Simulation summary

InF3(01-12) slab, top In atom (originally bonded to 6 F) carrying 2 NMe2 (the surface has 2 F fewer), 1.17 nm² supercell by r2SCAN+rVV10 => QTAIM charge of the In atom 2.02 e, total ligand charge from Bader analysis -0.84 e, displacement of the In atom away from the surface 0.23 Å, d_min(In–surface) 2.10 Å, remaining back-bond count of the In atom to the surface 4
bare (110) face of RuAl, F atom (bonded to Al and Ru of the surface) of reacted XeF2 (split into Xe (on Ru), F (on Al) and F (on Al and Ru)), adsorbate coverage of 1.00 per nm² by RPBE ΔSCF on r2SCAN+rVV10 geometries (remark: its lab check passed, but had no case like this; other products may be lower) => F 1s binding energy (referenced to the Fermi level, calibrated to one measured line) 684.03 eV
interstitial H in amorphous In-Ga oxide (In:Ga = 3:1), 180-atom sample no. 7 by HISS + transition-state theory with r2SCAN prefactors (remark: a learned potential made the glass; the activation energy is too high, to judge by measurements; the highest saddle's energy is only estimated) => log10 diffusion coefficient (cm²/s) of the defect with charge +1 at T = 100 °C -17.6, log10 diffusion coefficient (cm²/s) of the defect with charge +1 at T = 200 °C -14.2, log10 diffusion coefficient (cm²/s) of the defect with charge +1 at T = 300 °C -12.0, log10 diffusion coefficient (cm²/s) of the defect with charge +1 at T = 400 °C -10.4
a free-standing (110) film of 14 cation layers cut from zinc blende (F-43m) ZnO, indexed on a 4.5 × 4.5 × 4.5 Å cell, bare by r2SCAN+rVV10 (remark: this method missed its lab check) => interlayer relaxation between cation layers 1 and 2 relative to the bulk (numbered from the surface, averaged over both faces) -17.2 %, interlayer relaxation between cation layers 2 and 3 relative to the bulk (numbered from the surface, averaged over both faces) 4.3 %, interlayer relaxation between cation layers 3 and 4 relative to the bulk (numbered from the surface, averaged over both faces) -1.8 %, interlayer relaxation between cation layers 4 and 5 relative to the bulk (numbered from the surface, averaged over both faces) 0.9 %, interlayer relaxation between cation layers 5 and 6 relative to the bulk (numbered from the surface, averaged over both faces) -0.4 %, interlayer relaxation between cation layers 6 and 7 relative to the bulk (numbered from the surface, averaged over both faces) 0.3 %
gaseous CH2CN, name: cyanomethyl radical by binary-encounter-Bethe (BEB) theory on Hartree-Fock orbitals with an ωB97M-V threshold => total electron-impact ionization cross section at the peak 5.40 Å²
fluorine-passivated β-Ga2O3(010) with 11.6 fluorine atoms per nm², reaction Ga(C2H5)* + F* + C2H6(g) → Ga(C2H5)2* + HF(g) at a top Ga atom (originally bonded to 3 F and 2 O), 1.37 nm² supercell by ωB97M-V//r2SCAN+rVV10 (remark: not checked against measurements; a state may be metastable; the surface is metastable, as it has a lower form) => ΔE_uptake of the ligand 2.11 eV
cubic La2O3, bismuth atom occupying a lanthanum lattice site (BiLa), Wyckoff site 8a, coordination number 6 with O ligands, mean distance 2.45 Å, each chemical potential equal to the energy per atom of the pure element by rev-vdW-DF2 with HSE06 band edges (remark: not checked against measurements) => energy of defect formation with the Fermi level at the gap centre 5.70 eV, most stable charge state with the Fermi level at midgap 0.00 e
P21/c monoclinic HfO2 with 6.25% Al and 3.12% Ti cation-site substitution and 1.56% compensating O-site vacancies, zero stress, one Hf29Al2TiO63 special quasirandom structure (SQS) by DFT-HSE06 => mean strain-clamped static permittivity, electronic plus ionic 17.7, smallest principal static relative permittivity, strain-clamped 14.9, median principal value of the static relative permittivity tensor, constant strain 18.1, highest principal static k value at fixed strain 20.1
*CH3N(CH3)CH2CHN(CH2)CH3 → *CH3N(CH3)CH2CN(CH2)CH3 + *H on NiSi2(111) (Si-terminated) by harmonic transition-state theory on rev-vdW-DF2 (remark: this method missed its lab check on barriers) => log10 of the rate constant of the forward reaction in s⁻¹ at 200 °C 2.4, log10 of the rate constant of the forward reaction in s⁻¹ at 300 °C 4.1, log10 of the rate constant of the forward reaction in s⁻¹ at 400 °C 5.4, base-10 logarithm of the per-site reverse rate constant in s⁻¹ at 300 °C and unit coverages 2.6
GaCl3 on am-SiO2 with a surface OH concentration of 4.1×10¹⁴ cm⁻², non-dissociative adsorption, θ = 0.69 nm⁻² by rev-vdW-DF2//r2SCAN+rVV10 (remark: the same calculation in r2SCAN+rVV10 missed its lab check; one small patch, and a learned potential made the glass; counts from the monomer, though the vapour can be largely dimers; the surface is metastable, as it has a lower form) => adsorption energy (negative if bound) -1.14 eV
the reaction SiHN(C(CH3)(NCH(CH3)2))(CH(CH3)2)* → iPr-amd* + SiH* on Cu(111), iPr-amd: N,N'-diisopropylacetamidinate by RPBE//rev-vdW-DF2 => forward activation barrier from the adsorbed reactant 1.02 eV
titanium trialuminide (Al₃Ti) in I4/mmm, no. 139, chlorine at the aluminum position, the 4d Al site, D022 structure by RPBE + defect scattering theory (remark: not checked against measurements) => average residual resistivity per at.% over crystal directions, dilute limit 13.9 μΩ cm per at.%
Pd single atom on defective free-standing 1H-MoS2 monolayer with one missing Mo atom by RPBE on r2SCAN+rVV10 geometries (remark: not checked against measurements; a trap on the path costs more to leave; leaving the opening costs more) => barrier to cross the sheet from its landing position 0.01 eV
Ti in P63/mmc, in shear on (10-10) along [-12-10], other stresses relaxed by DFT-r2SCAN (remark: in r2SCAN the structure is unstable, or nearly so, even before it's strained) => smallest titanium–titanium separation at maximum stress between atoms that were neighbours at zero strain 2.83 Å, length of the longest original Ti–Ti bond at the stress maximum 3.12 Å
amorphous In-Ga-O with In:Ga = 1:5, O atom (bonded to 2 In and 2 Ga; 2.47 Å from the defect) at interstitial H (charge -1; as H on metal; nearest metals Ga at 1.6 Å, Ga at 2.0 Å, Ga at 2.4 Å, In at 3.1 Å and Ga at 3.2 Å) by LAK on r2SCAN geometries (remark: such values missed their lab check; a learned potential made the glass; usually not the lowest form at this charge) => oxygen-17 quadrupolar coupling C_Q -2.67 MHz
the reaction SiCl2CH3* → SiClCH3* + Cl* on Si-terminated tetragonal MoSi2(112) by harmonic transition-state theory on r2SCAN+rVV10//rev-vdW-DF2 (remark: the same calculation in rev-vdW-DF2 missed its lab check on barriers; no saddle, as the path falls straight to the products) => log10 of the rate constant of the forward reaction in s⁻¹ at 200 °C 7.8, log10 of the rate constant of the forward reaction in s⁻¹ at 300 °C 8.6, log10 of the rate constant of the forward reaction in s⁻¹ at 400 °C 9.1, base-10 logarithm of the per-site reverse rate constant in s⁻¹ at 300 °C and unit coverages 5.7
β-Si3N4 (0001) facet functionalized with NH2 at 6.0/nm² and NH at 6.0/nm², N atom (in Cl4H5HfN3Ta; bonded to H, Ta and Hf) of the adsorbed product of the step Hf-N-H* + TaCl5 → Hf-N-TaCl4* + HCl (earlier: HfCl4 binds at N-H and loses Cl as HCl, then NH3 replaces the grafted group's Cl with NH2, releasing HCl (three times)), adsorbate coverage of 0.67 per nm² by HSE06 ΔSCF on r2SCAN+rVV10 geometries (remark: its lab check passed, but had no case like this; the product may have lower forms) => nitrogen 1s ionisation energy referred to the adsorbate-free surface's vacuum level after calibration against a single measured line 400.02 eV, N 1s core-level shift with respect to the substrate line -0.41 eV
amorphous InGaZnO4 with 6.9 OH per nm², surface Zn atom (bonded to 4 O; 2.5 Å below the adsorbate-free surface's top heavy atom) beside reacted ClF3 (split into ClF2O (with O from the slab, on In) and F (on In)), coverage 0.86 per nm² by r2SCAN ΔSCF on r2SCAN+rVV10 geometries (remark: its lab check passed, but had no case like this; one small patch, and a learned potential made the glass; the surface is metastable, as it has a lower form; other products may be lower) => Zn 2p3/2 core-level shift with respect to the substrate line 0.32 eV, Zn 2p3/2 initial-state shift vs. the substrate line 0.15 eV, relaxation contribution to the Zn 2p3/2 chemical shift with respect to the substrate peak 0.17 eV
low-k organosilicate glass (SiCOH) with a 2:3 CH3:Si ratio (Si27C18O45H54 supercell), reaction Si-O + CH3OH → Si-OCH3 + H-O of one molecule with one Si-O bond, scission of a representative 1.62 Å bond, with 4 O around the attacked silicon and 2 Si subtending 145° at the leaving oxygen by rev-vdW-DF2 on r2SCAN+rVV10 geometries (remark: barely checked against measurements; the glass is a bond-switching model; probably about 0.2 eV too low, to judge by coupled cluster on molecules) => transition-state energy relative to the gas-phase molecule and pristine glass 1.25 eV, transition-state energy above the molecule's lowest state beside the bond 1.73 eV
gaseous CoCl(CO)3, name: tricarbonylchlorocobalt by ωB97M-V//ωB97X-D3(BJ) (remark: not checked against measurements) => vertical detachment energy of the anion 2.32 eV
gaseous SnH by ωB97M-V//PBE0-D3(BJ) (remark: spin-orbit coupling is treated only roughly) => ground-state spin multiplicity (2S+1) 2
polar Pca2₁ HfO2 containing Be on 3.12% of cation sites together with compensating O-site vacancies on 1.56% of O sites, (001) film, +2% biaxial strain, Hf31BeO63 SQS cell, single domain, axis 1 = long axis, axis 3 ∥ P (fluorite reference) by DFT (LDA) (remark: not checked against measurements) => d33,eff of a clamped film along the film normal -7.03 pm/V
free-standing (100) film of 4 cation layers cut from body-centred tetragonal (P42/mnm) AlN, indices defined for lattice constants 5.3, 5.3, 3.1 Å, nothing adsorbed by r2SCAN+rVV10 (remark: the same calculation in HSE06 missed its lab check; the k-mesh can miss a band edge) => ionization energy from the bulk VBM averaged over both surfaces 6.17 eV
C2H4 on the bare CoSi2(111) surface, terminated by a complete Si-Co-Si trilayer, non-dissociative adsorption, θ = 0.91 nm⁻² by r2SCAN+rVV10 (remark: not checked against measurements; distant slab atoms move, so it may depend on the cell's size) => adsorption energy (negative if bound) -1.31 eV